Simulation summary

Calculations on an ordered monolayer of the phosphonic acid C2H7O3P (R-PO(OH)2 → RPO3H* + ½ H2, R = ethyl) on bare Ir(111) (5.24 molecules per nm², 1 per cell) with rev-vdW-DF2 (remark: this kind of calculation missed its lab check; such changes were mostly too negative) yield a change in work function on coating of -2.82 eV. With r²SCAN+rVV10 on rev-vdW-DF2 geometries, we obtain for an ordered monolayer of the carboxylic acid C5H10O2 (R-COOH → RCOO* + ½ H2, R = butyl) on bare Ti(0001) (5.39 molecules per nm², 2 per cell) (remark: this kind of calculation missed its lab check; r2SCAN+rVV10's magnetism here may be an artefact; such changes were mostly too negative; a carboxylate has bent over, and binds through its carbon too; without spin, though the layer may be magnetic) a change in work function on coating of -1.69 eV. With rev-vdW-DF2, we obtain for an ordered monolayer of C6H6O (R-OH → RO* + H*, R = phenyl, H* on a surface anion) on clean β-Ga2O3(010) (molecular coverage 4.37 nm⁻², 3 per periodic cell) (remark: this kind of calculation missed its lab check; such changes were mostly too negative) a change in work function on coating (the step in the vacuum level, with no band bending) of -0.90 eV. Calculations on an ordered monolayer of the phosphonic acid C6H2F5O3P (R-PO(OH)2 → RPO3H* + ½ H2, R = pentafluorophenyl) on adsorbate-free Cu(111) surface (molecular coverage 3.64 nm⁻², 2 per periodic cell) with optB88-vdW on rev-vdW-DF2 geometries (remark: this kind of calculation missed its lab check; such changes were mostly too negative; noisy by about 0.05 eV) yield a change in work function on coating of 0.31 eV. Calculations on an ordered monolayer of the phosphonic acid C6H7O3P (R-PO(OH)2 → RPO3H* + ½ H2, R = phenyl) on bare CoSi2(111), ending in a Si-Co-Si trilayer (3.28 molecules per nm², 2 per cell) with BEEF-vdW on rev-vdW-DF2 geometries (remark: this kind of calculation missed its lab check; such changes were mostly too negative; a proton has passed between the heads, so the equation gives their average form) yield a change in work function on coating of -1.55 eV. Calculations on an ordered monolayer of the thiol C6H6S (R-SH → RS* + ½ H2, R = phenyl) on adsorbate-free Rh(111) surface (molecular coverage 3.22 nm⁻², 1 per periodic cell) with r²SCAN+rVV10 on rev-vdW-DF2 geometries (remark: this kind of calculation missed its lab check; such changes were mostly too negative) yield a change in work function on coating of -1.55 eV. With r²SCAN+rVV10 on rev-vdW-DF2 geometries, we obtain for an ordered monolayer of the carboxylic acid C7H5F9O2 (R-COOH → RCOO* + H*, R = 1H,1H,2H,2H-perfluorohexyl, H* on a surface anion) on unpassivated (110) face of rutile-structured TiO2 (molecular coverage 2.09 nm⁻², 2 per periodic cell) (remark: this kind of calculation missed its lab check; sensitive to the slab's thickness; such changes were mostly too negative) a change in work function on coating (the step in the vacuum level, with no band bending) of -0.88 eV. Calculations on an ordered monolayer of the carboxylic acid C19H38O2 (R-COOH → RCOO* + ½ H2, R = octadecyl) on bare ZrN(100) (3.82 molecules per nm², 2 per cell) with BEEF-vdW on rev-vdW-DF2 geometries (remark: this kind of calculation missed its lab check; such changes were mostly too negative) yield a change in work function on coating of 0.25 eV. With optB88-vdW on rev-vdW-DF2 geometries, we obtain for an ordered monolayer of the alkyne C14H26 (Ge-H* + R-C≡CH → Ge-CH=CHR*, R = dodecyl) on H–Ge(111) (one H on each surface Ge) (molecular coverage 4.81 nm⁻², 2 per periodic cell) (remark: this kind of calculation missed its lab check; such changes were mostly too negative) a change in work function on coating (the step in the vacuum level, with no band bending) of -1.10 eV. Calculations on an ordered monolayer of the carboxylic acid C12H24O2 (R-COOH → RCOO* + ½ H2, R = undecyl) on adsorbate-free Pt(111) surface (molecular coverage 5 nm⁻², 1 per periodic cell) with optB88-vdW on rev-vdW-DF2 geometries (remark: this kind of calculation missed its lab check; such changes were mostly too negative; noisy by about 0.05 eV) yield a change in work function on coating of -2.09 eV. Calculations on an ordered monolayer of C6H6O (R-OH → RO* + H*, R = phenyl, H* on a surface anion) on clean monoclinic WO3(001) (molecular coverage 1.84 nm⁻², 1 per periodic cell) with BEEF-vdW on rev-vdW-DF2 geometries (remark: this kind of calculation missed its lab check; such changes were mostly too negative; protons moved, so the layer isn't quite the equation's product) yield a change in work function on coating (the step in the vacuum level, with no band bending) of -0.92 eV. With BEEF-vdW on rev-vdW-DF2 geometries, we obtain for an ordered monolayer of the thiol C11H22S (R-SH → RS* + ½ H2, R = undec-10-enyl) on adsorbate-free Ag(111) surface (molecular coverage 5.56 nm⁻², 2 per periodic cell) (remark: this kind of calculation missed its lab check; without the metal adatoms that real thiolates bind; such changes were mostly too negative) a change in work function on coating of -0.10 eV.